{"compound": "C1b SnPtMn", "method": "r2SCAN", "density [g/cm³]": 10.25, "energy relative to competing phases [meV per atom]": -17, "cohesion energy [eV/atom]": 4.61, "D(EF) [per eV per atom]": 0.56}
{"compound": "TaSe5", "space_group": "#63", "method": "rev-vdW-DF2", "density [g/cm³]": 6.44, "energy relative to competing phases [meV per atom]": 63, "D(EF) [per eV per atom]": 0.32}
{"compound": "Cu3SbSe4", "space_group": "I-42m", "method": "r2SCAN", "density [g/cm³]": 5.75, "energy relative to competing phases [meV per atom]": -7, "D(EF) [per eV per atom]": 0.25, "experimental value": "density 6 g/cm³ (298 K, pycnometric)"}
{"compound": "NiRb2O2", "space_group": "#139", "method": "r²SCAN+U", "density [g/cm³]": 3.85, "energy relative to competing phases [meV per atom]": -57}
{"compound": "antifluorite Na2O", "system": "spin polarization neglected", "method": "r2SCAN", "density [g/cm³]": 2.48, "cohesion energy [eV/atom]": 3.02, "experimental value": "Na2O (Fm-3m): density 2.395 g/cm³, cohesive energy 210.8 kcal/mol (atomization energy per formula unit)"}
{"compound": "NbTa2Ti2C5", "space_group": "#160", "method": "r2SCAN", "density [g/cm³]": 9.41, "cohesion energy [eV/atom]": 7.79, "D(EF) [per eV per atom]": 0.29}
{"compound": "L21 AlNbCo2", "method": "r2SCAN", "density [g/cm³]": 7.55, "energy relative to competing phases [meV per atom]": -123, "cohesion energy [eV/atom]": 5.33, "D(EF) [per eV per atom]": 0.20}
{"compound": "Hf2NiN2", "space_group": "#139", "method": "r2SCAN", "density [g/cm³]": 12.62, "energy relative to competing phases [meV per atom]": -25, "cohesion energy [eV/atom]": 6.95, "D(EF) [per eV per atom]": 0.33}
{"compound": "Mn2Sn3O8", "space_group": "C2/m", "method": "r2SCAN", "density [g/cm³]": 5.87, "energy relative to competing phases [meV per atom]": 84, "cohesion energy [eV/atom]": 4.81}
{"compound": "S", "space_group": "#154", "method": "r²SCAN+rVV10", "density [g/cm³]": 2.24, "energy relative to competing phases [meV per atom]": 22, "cohesion energy [eV/atom]": 3.03, "experimental value": "S (Fddd): cohesive energy 2.88 eV per atom (heat of sublimation at 298 K); S (octahedral (orthorhombic), Fddd): density 2.07 g/cm³ (273 K)"}
{"compound": "zinc-blende CdS", "method": "r²SCAN+rVV10", "density [g/cm³]": 4.79, "cohesion energy [eV/atom]": 2.99, "experimental value": "density 4.826 g/cm³ (sphalerite); CdS (P63mc): cohesive energy 2.84 eV per atom (heats of formation)"}
{"compound": "CsBiO2", "space_group": "C2/c", "method": "r²SCAN+rVV10", "density [g/cm³]": 6.63, "energy relative to competing phases [meV per atom]": -12, "cohesion energy [eV/atom]": 3.76}
{"compound": "C6ON4", "space_group": "#14", "method": "r²SCAN+D4", "density [g/cm³]": 1.50, "energy relative to competing phases [meV per atom]": 764}
{"compound": "GaAuI4", "space_group": "#82", "method": "optB86b-vdW", "density [g/cm³]": 5.75, "energy relative to competing phases [meV per atom]": 26}
{"compound": "double perovskite RuLa2NaO6", "method": "r2SCAN", "density [g/cm³]": 6.22, "energy relative to competing phases [meV per atom]": -40, "cohesion energy [eV/atom]": 5.87}
{"compound": "MnPbF6", "space_group": "#225", "method": "r2SCAN", "density [g/cm³]": 4.12, "energy relative to competing phases [meV per atom]": 44, "cohesion energy [eV/atom]": 4.06}